Calculated properties

NH2-covered SiO2(101) in the α-cristobalite phase with an areal density of 4.9 NH2/nm², MoCl5 adsorbed, A = 1.63 nm² per cell; transition-state theory on rev-vdW-DF2//r2SCAN+rVV10 (remark: not checked against measurements; the slab has a lower form; the surface is metastable, as it has a lower form); Arrhenius E_a for molecular desorption at 250 °C 1.31 eV; log10 k_des (k_des in s⁻¹) for desorption of the intact molecule at 150 °C 2.6; log10 k_des (k_des in s⁻¹) for desorption of the intact molecule at 250 °C 5.6; log10 k_des (k_des in s⁻¹) for desorption of the intact molecule at 350 °C 7.6; log10 k_des (k_des in s⁻¹) for desorption of the intact molecule at 450 °C 9.0